When ZnAl2Se4 (space group Fd-3m) is calculated with vdW-DF, the calculated band gap is 1.16 eV. In the lab, ZnAl2Se4 (phase not stated) shows a band gap of 3.68 eV (single crystal, 10 K, direct, A exciton series limit, E||c, excitonic reflection spectra).
We ran HSE06 on a (001)-oriented surface of La₂YNi (space group Pnma) (9.4 Å thick film) and found that its calculated band gap is 0.00 eV.
We ran PET-OMat-S (machine-learned potential) on a substitutional Hf impurity at the Mo site in WC-type molybdenum monocarbide (1 in every 18 substituted) and found that its substitution energy is 0.14 eV.
When a (010)-oriented surface of K₂Ag₂GeSe₄ (space group Fddd) (13.7 Å thick film) is calculated with PBEsol, the E_vac − E_CBM is 3.86 eV.
When the (11-20) surface of ZnSe (space group R3m) (9.9 Å film) is calculated with r²SCAN, the calculated band gap is 2.48 eV. Measurements on ZnSe (F-43m) find a band gap of 2.7 eV (p-type).
We ran r2SCAN+D3(BJ)+SOC on BaPd₂Ge (space group P6₃/mmc) and found that its mean density of states in a window of roughly ±0.2 eV centred on E_F is 0.597 states/eV per atom.
We ran r2SCAN+D3(BJ)-ATM on a substitutional Sn impurity at the Ga site (site 2 of 6) in a sheet of Ga₆Te₅Se (1 in every 18 substituted) (remark: doubtful) and found that its E_vac − E_F is 4.17 eV.
When MgY₄Ga₃ (space group P4/mmm) is calculated with r²SCAN, the a is 5.097 Å and the unit cell dimension c is 7.252 Å.